First-principles data

| Formula | System | Functional | Remark | Result |
|---|---|---|---|---|
| MoO2Cl2 adsorbed on bare cubic TaN(100), distorted | coverage 0.65 per nm², intact | vdW-DF2 | the same calculation in r2SCAN+rVV10 missed its lab check; the clean slab has a lower form in this method; the thin slab distorts; the surface is metastable, as it has a lower form | adsorption energy, negative when adsorption is favourable -5.25 eV |
| reaction AlH2(Me-amd)* → AlH(Me-amd)* + H* on Ru(0001) | Me-amd: N,N'-dimethylacetamidinate | RPBE//rev-vdW-DF2 | this method puts whole depositions too far uphill | energy change of the surface reaction, each species adsorbed on its own -0.02 eV |